Task: estimate the GGA-PBE result for a PdTiGe(10-10) slab [P-62m, no. 189] (18.9 Å thick film) (remark: doubtful: it includes the strain energy of another functional's geometry).
Answer: specific surface energy 1.50 J/m2

Task: estimate the RPBE result for a neutral Ni vacancy in delta-Al3Ni2 [P-3m1] (30-atom cell, Ni-rich) (remark: doubtful: it includes the strain energy of another functional's geometry).
Answer: defect formation enthalpy ΔHf 1.99 eV